Computed values

SrP2O6 (No. 12) by r2SCAN+D3(BJ)-ATM → heat of formation -2.35 eV atom⁻¹ [expt.: SrP2O6 (phase not stated): formation enthalpy -587.5 kcal/mol, or -2.831 eV/atom (derived from vapour pressure data, Knudsen effusion)]
TlInSe2O6F2 (No. 6) by r²SCAN → heat of formation -1.31 eV atom⁻¹
HfHgSe2 (No. 156) by r²SCAN → heat of formation -1.14 eV atom⁻¹
Ba6ZrSe2S6 (No. 225) by revTPSS (remark: doubtful: it includes the strain energy of another functional's geometry) → heat of formation -2.07 eV atom⁻¹
HgGaAlTe2SSe (No. 1) by SevenNet-l3i5+D3(BJ) (machine-learned potential) → heat of formation -0.47 eV atom⁻¹
BaInPdCd (R3m) by optB86b-vdW → heat of formation -0.46 eV atom⁻¹
VNi (No. 123) by HSE06 → heat of formation -0.11 eV atom⁻¹
MoCu4 (No. 166) by PBEsol → heat of formation 0.17 eV atom⁻¹